Calculated properties

HISS run on three-N-backbonded Si dangling bond plus SH near the interface between Si3N4 and the polar faces of GaN, 1.0 Å into the amorphous Si3N4 from interface 2, the N face, (000-1), of GaN against Si3N4 (remark: one site in one model; the site was built around H, so may be tight; a lower structure may be missing; a nearby site is lower; a lower state of another sort isn't counted; not checked against measurements) finished: binding energy (positive if bound) relative to a free SH radical (charge +1 before and after) = 0.46 eV
r2SCAN meta-GGA run on single oxygen vacancy with an added SH unit near the amorphous Al2O3/amorphous InGaZnO4 heterointerface, 0.6 Å into the amorphous Al2O3 from interface 1 (remark: one site in one model; a lower structure may be missing; the passivant doesn't stay bonded at the defect; the defect moves or rebonds away from this site; includes a wider rearrangement of the stack; its depth differs with its charge; not checked against measurements) finished: binding energy (positive if bound) relative to a free SH radical (Fermi level at the VBM of amorphous InGaZnO4) = 1.80 eV